Calculated properties

Compound  Symmetry  System  Theory  Remark  Result
a-InGaZnO4 surface at a coverage of 6.9 OH/nm²  -  band of the Si-H stretch of SiH3 bonded to O (the 2nd highest in wavenumber of 3 such; one mode per cell) at the reacting site before the step O-H* + O-SiH3* → (O)2SiH2* + H2 (earlier: SiH3(NiPr2) binds at O-H and loses NiPr2 as HNiPr2), in-plane cell area of 1.2 nm²  rev-vdW-DF2  such values missed their lab check in r2SCAN+rVV10; one small patch, and a learned potential made the glass  harmonic wavenumber 2105 1/cm
fluorinated hexagonal (wurtzite) ZnO(10-10) with a surface F density of 11.9 nm⁻²  -  surface Zn atom (bonded to 3 O and 2 F; 1.4 Å below the adsorbate-free surface's top heavy atom) beside intact adsorbed EtSH, areal coverage of 0.75 per square nanometer  r2SCAN ΔSCF on r2SCAN+rVV10 geometries  its lab check passed, but had no case like this; the surface is metastable, as it has a lower form; its calibration, in a metal, may not carry over; a bond of the surface opens  Zn 2p3/2 BE (vs. E_vac of the adsorbate-free surface, one-point calibration to experiment) 1028.03 eV
amorphous In-Ga-Zn oxide (In:Ga:Zn = 3:1:1)  -  O atom (bonded to 2 In and 2 Zn; to 2 In, 1 Ga and 2 Zn without the defect; 2.66 Å from the defect) at an O vacancy (charge +2; the missing O was bonded to 2 In and 2 Zn; nearest metals Zn at 2.2 Å, In at 2.5 Å, Zn at 2.6 Å, In at 2.7 Å and Zn at 3.6 Å)  HSE06 on r2SCAN geometries  such values missed their lab check; a learned potential made the glass  electric quadrupole coupling constant C_Q of the O-17 nucleus -1.68 MHz
cubic BAs  F-43m  Co migration by the interstitial mechanism, path: the lowest for long-range travel, charge +1  r2SCAN  not checked against measurements  minimum eigenvalue of ΔP_ij = P_ij(saddle) − ⟨P_ij(ground state)⟩, averaged over orientations, P being the elastic dipole tensor (positive for expansion) -1.7 eV; intermediate principal component of the activation elastic dipole, saddle point minus orientation-averaged ground state (positive if it expands the crystal) 3.9 eV; ΔP_max, largest principal elastic dipole of the transition state after subtracting the orientation-averaged ground-state dipole (positive for dilatation of the crystal) 8.0 eV
amorphous In-Ga-Zn oxide (In:Ga:Zn = 5:1:3)  -  O atom (bonded to 2 In and 2 Zn; 3.62 Å from the defect) at an O vacancy (charge 0; the missing O was bonded to 2 In, 1 Ga and 1 Zn; nearest metals In at 1.7 Å, In at 1.9 Å, Zn at 2.6 Å, Ga at 3.2 Å and Ga at 3.3 Å)  LAK on r2SCAN geometries  such values missed their lab check; a learned potential made the glass  electric quadrupole coupling constant C_Q of the O-17 nucleus 2.53 MHz
the reaction RuOF4* → RuF4* + O* on Ru(0001) precovered with 23.6 B per nm²  -  1.02 nm² cell  optB88-vdW//rev-vdW-DF2  the same calculation in rev-vdW-DF2 missed its lab check on clean surfaces' barriers; it may split as it lands; the layer has a lower arrangement that the search missed; the surface itself rearranges; the layer rearranges into a higher form than its reference, and a lower one may exist; the search may have missed a lower arrangement of the layer; further bonds break past the saddle  reaction barrier measured from the adsorbed reactant 0.21 eV
aqueous [PtCl(OH)3]²⁻  -  square planar, singlet  B3LYP-D4/C-PCM with no outer waters  -  O–H distance for the bond involving the most positive hydrogen atom 0.969 angstrom; ZPVE 103.3 kJ/mol; CN of Pt 4
HfZrO4  Pc  fluorine-hydrogen pair (F_O–H_i), O site, 1 Hf + 2 Zr neighbours at a mean 2.11 Å, net moment 1 μB at charge +1 and 0 μB at charge 0, metastable form at charge 0  HSE06  one charge is never the lowest (negative U); such values missed their lab check  lattice relaxation energy in charge state +1, starting from the relaxed structure of charge state 0 1.28 eV; electron–phonon coupling strength (Huang–Rhys factor) in charge state +1, from the geometry of charge state 0 48; accepting-mode phonon energy ħΩ for charge state +1, along the +1/0 configuration coordinate 22 meV; accepting-mode phonon energy ħΩ for charge state 0, along the +1/0 configuration coordinate 25 meV
Ta2N  P-3m1  freestanding 1.17 nm (01-11) film, atomic layers: 15, termination: Ta on N (both faces), unrelaxed first interlayer spacing: 0.18 Å, temperature: 300 K, current direction: [11-2-3]  r2SCAN  not checked against measurements  conductance per unit width in the ballistic limit (Fermi energy shifted by -0.2 eV) 6.96 G₀/nm; conductance per unit width in the ballistic limit (Fermi energy shifted by -0.1 eV) 7.41 G₀/nm; conductance per unit width in the ballistic limit (Fermi energy shifted by +0.1 eV) 10.1 G₀/nm; conductance per unit width in the ballistic limit (Fermi energy shifted by +0.2 eV) 10.3 G₀/nm
exchange reaction Pt(CH2CHCH2)2(g) + GeH4(g) → PtH(CH2CHCH2)(g) + GeH3CH2CHCH2(g)  -  -  PW6B95-D3(BJ)//ωB97X-D3(BJ)  not checked against measurements  heat of reaction ΔH at 298 K 119.2 kJ/mol
As on Si's site near the interface of SiO2 on Si0.75Ge0.25(001) strained to Si  -  distance to interface 1 = 1.2 Å, in a-SiO2, O coordination number 4  HSE06  one site in one model; includes a wider rearrangement of the stack; this method missed its lab check  energy of the +1/0 transition level relative to the valence-band edge of Si0.75Ge0.25 0.32 eV; (+1/0) charge transition level below the CBM of Si0.75Ge0.25 0.59 eV; thermodynamic transition level ε(+1/0) relative to the valence band maximum of amorphous SiO2 4.14 eV; depth of the (+1/0) defect level below the conduction band edge of amorphous SiO2 3.33 eV
breakdown of Si(CH3)3 already adsorbed on cobalt (0001) into Si(CH3)2* and CH3*  -  -  harmonic transition-state theory on RPBE//rev-vdW-DF2  -  log₁₀ of the forward rate constant k_f (s⁻¹) at 200 °C 5.8; log₁₀ of the forward rate constant k_f (s⁻¹) at 300 °C 6.9; log₁₀ of the forward rate constant k_f (s⁻¹) at 400 °C 7.6; log10 of the reverse reaction rate per site in s⁻¹ at unit coverages and 300 °C 7.4
an As dangling bond (backed by one Al, one Ga and one In) near the interface of Al2O3 on As-terminated In0.5Ga0.5As(001)  -  1.0 Å into the In0.5Ga0.5As from interface 2, the lower As-terminated (001) face of In0.5Ga0.5As against Al2O3, total charge 0, reaction: As• + H2S → As-SH + H  HISS  one path at one site in one model; the released atom ends up bonded, not free; an end point may not be fully relaxed; more than one step, with one saddle converged; the path dips below its start; HSE06 and r2SCAN have different tops; no saddle lies above both ends; not checked against measurements  forward energy barrier 0.00 eV
OH-bearing a-SiO2 + 2.8 HF(ads)/nm² in a rearranged geometry  -  surface area of 1.45 nm² per cell  HSE06//r2SCAN+rVV10  a rebuilt layer, which a real surface needn't reach; one patch of a glass that a learned potential made  lowest unoccupied state in the upper half of the slab, referenced to the vacuum level -1.86 eV
all-amorphous Al2O3-on-InGaZnO4 stack  -  O atom (bonded to 3 Al at 1.73 to 1.90 Å; 4.3 Å from the defect's centre; 2.1 Å into the amorphous Al2O3 from the interface) at an O vacancy with 2 N in place of 2 O beside it (charge 0; 0.6 Å into the amorphous InGaZnO4 from the interface) in a stack  HSE06  one small model of the interface; includes a wider rearrangement of the stack  q_IAO(O) in the ground state -0.91 e
gallium vacancy near the interface of Si3N4 with the two polar faces of Al0.25Ga0.75N  -  d = 3.9 Å from interface 2 into Al0.25Ga0.75N, (000-1) N-face of Al0.25Ga0.75N abutting Si3N4, NN: 4 N  r2SCAN  one site in one model; a nearby site is lower; a lower state of another sort isn't counted; the defect moves or rebonds away from this site; the same calculation in HSE06 missed its lab check  U_eff = E(q+1) + E(q−1) − 2E(q) at q = -1 0.25 eV
gaseous pyrrole  -  -  binary-encounter-Bethe (BEB) theory on G0W0 levels//ωB97X-D3(BJ)  not checked against measurements  E(σ_max) for electron-impact ionization 72 eV
Mn_2 cluster on Mo(110) with a 1/2 ML (2×1) O overlayer in threefold hollows  -  lowest-energy configuration found, surface reaction allowed  r2SCAN+rVV10  this method missed its lab check; it reacts with the surface, and a lower structure may well be missing  binding energy per atom relative to isolated adatoms (positive = bound) 0.25 eV; energy released per atom on forming the adsorbed cluster from free gas-phase atoms (positive if exothermic) 2.99 eV
clean gold (111) surface  -  ordered monolayer of the sulfonic acid C8H18O3S (R-SO3H → RSO3* + ½ H2, R = octyl), 3.92 molecules/nm², 2 per cell  BEEF-vdW on rev-vdW-DF2 geometries  this kind of calculation missed its lab check; such changes were mostly too negative; without the herringbone reconstruction  work function change upon coating 0.04 eV
gas-phase dissociation Hf(OMe)4(py)⁻ → Hf(OMe)3(py) + OCH3⁻  -  py: pyridine  ωB97M-V//ωB97X-D3(BJ)  not checked against measurements  energy of dissociation at 0 K 3.37 eV
interstitial hydrogen in amorphous indium gallium tin oxide (In:Ga:Sn = 4:1:1)  -  155-atom model no. 4  HSE06 (relaxed in HSE06)  a learned potential made the glass; not checked against measurements; the RPA puts such levels lower in energy  (+1/-1) transition level below the conduction band minimum (most stable site for each charge state, hydride only for charge -1) -1.26 eV; depth of the thermodynamic transition level ε(+1/-1) below the CBM, using the most stable site for each charge -1.04 eV
vitreous GeS2  -  one CO molecule, most stable location in one simulation box, center-to-nearest-atom distance in undisturbed glass: 3.3 Å, shortest contact: C···S 3.17 Å  PBE0-D3(BJ) on r2SCAN+rVV10 geometries  not checked against measurements; a learned potential made the glass  gas insertion energy E_ins (w.r.t. the free gas, negative for binding) -0.28 eV
NH2/OH/NH-terminated a-Si2N2O (1.7, 3.4 and 3.4 groups/nm², respectively)  -  etch step (*N)(*O)2SiF + H2O(g) → (*O)2SiF(OH) + *NH (H2O breaking the Si-N back bond), bond cleavage at the Si initially bound to F (1.59 Å), O (1.62 Å), O (1.62 Å) and N (1.70 Å), the broken bond being 1.70 Å long, 1.18 nm² cell  r2SCAN+rVV10  its edge-sharing tetrahedra may be unusually reactive; one patch of a glass that a learned potential made; one site of one small amorphous model; the path runs on past a lower adduct; the surface is metastable, as it has a lower form  change in outward dipole moment per cell from the initial surface to the adsorbed products 0.28 e Å
m-ZrO2  -  carbon-silicon pair (C_O–Si_Zr), charge -2, at a 4-fold site of O, C1 symmetry, local vibrational mode: the highest of 2, shared by the defect's Si and C  r2SCAN  the structure may be metastable in r2SCAN  mode kinetic energy fraction on the defect C 0.43; mode kinetic energy fraction on the defect Si 0.26; normalized kinetic energy distribution (KED) weight in the mode for a neighboring O atom 1.66 Å away from the defect's Si 0.18; normalized kinetic energy distribution (KED) weight in the mode for a neighboring O atom 1.68 Å away from the defect's Si 0.04
borosilicate glass with four B to 15 Si (modelled as Si30B8O72)  -  reaction Si-O + H2 → Si-H + H-O of one molecule with one Si-O bond, at one 1.63 Å bond picked for a low transition state and for a low product, with the attacked Si bonded to 4 O, and the leaving O to 1 B and 1 Si at an angle of 137° to the bond  PBE0-D3(BJ) on r2SCAN+rVV10 geometries  barely checked against measurements; the glass is a bond-switching model; probably about 0.2 eV too low, to judge by coupled cluster on molecules  transition-state energy relative to the gas-phase molecule and pristine glass 2.08 eV; activation energy relative to the molecule's lowest-energy state next to the bond 2.02 eV
B-Ta2O5  -  boron dopant on an oxygen site, Wyckoff position 8f, coordinated by 2 Ta at 1.92 Å on average, all Δμ = 0  HSE06  an unsure finite-size correction; not checked against measurements  defect formation energy at mid-gap -0.08 eV; thermodynamically stable charge state at E_F = E_VBM + E_g/2 5 e; E_f(q = +5, E_F = E_VBM) -11.95 eV
β-Si3N4  P63/m  iridium interstitial defect, charge -2, spin 1/2, about C3h symmetry, nucleus: Si with 4 N at 1.78 to 1.86 Å and 1 Ir at 2.45 Å, 2.45 Å from the atom with the most spin, mean of 3 alike  DD-PBE0 on HSE06 geometries  this charge is never the stable one; the isotropic part lacks core polarization  ²⁹Si a_iso -7.94 MHz; ²⁹Si anisotropic HFCC A_aniso (A∥ = A_iso + 2A_aniso) -4.83 MHz
Ti5Si3  P63/mcm  F bound to the Ti vacancy, F in V_Ti at the preferred Ti site, CN = 5 Ti, vacancy cost included, F from F2(g), removed Ti to its pure element  r2SCAN  not checked against measurements; a site further from the vacancy may bind it more  E_sol (no ZPE) -1.28 eV; E_sol (with ZPE) -1.26 eV
single V adatom on the V(110) surface  -  -  transition-state theory on RPBE with PBEsol's prefactor  the same calculation in r2SCAN+rVV10 missed its lab check on barriers; functionals disagree on its spin; the slab's magnetism may be an artefact; only a scale, as the barrier is under 3 kT  k_hop per path along the easiest direction (T = 250 °C) 2.6e+11 s⁻¹; k_hop per path along the easiest direction (T = 400 °C) 4.4e+11 s⁻¹
amorphous indium-gallium oxide (1:1 In:Ga)  -  O atom (neighbours In at 2.04 Å (which has 5 O), In at 2.06 Å (6 O), In at 2.10 Å (5 O); 2.69 Å from the defect) at an O vacancy (charge 0; the missing O was bonded to 3 In and 1 Ga; nearest metals In at 1.7 Å, Ga at 1.8 Å, In at 2.2 Å, In at 2.6 Å and Ga at 3.0 Å)  LAK ΔSCF on r2SCAN geometries  not checked against measurements; a learned potential made the glass  O 1s XPS binding energy shift vs. the mean over O atoms in the defect-free film -0.63 eV
F at the Σ27 (115)[1-10] symmetric tilt grain boundary in fcc Cu  -  substituting for Cu 0.7 Å from the boundary plane, one solute atom per 1.00 nm²  r2SCAN  this method missed its lab check  solute binding energy relative to a substitutional site in bulk Cu, negative if bound -0.37 eV
cubic BN  -  titanium interstitial defect, neutral, defect concentration 1 × 10²⁰ cm⁻³  r2SCAN + T-matrix and Boltzmann transport  this method missed its lab check  average phonon-defect scattering rate at 3 THz 0.81 ns⁻¹; average phonon-defect scattering rate at 4 THz 2.9 ns⁻¹; average phonon-defect scattering rate at 6 THz 27 ns⁻¹; average phonon-defect scattering rate at 8 THz 320 ns⁻¹; average phonon-defect scattering rate at 12 THz 220 ns⁻¹; average phonon-defect scattering rate at 16 THz 240 ns⁻¹